* Mg3MoPt12 (space group P4/mmm, tetragonal): r²SCAN partial DOS of Mo 4d states at E_F per eV and Mo atom 1.30, partial DOS of Pt 5d states at E_F per eV and Pt atom 0.81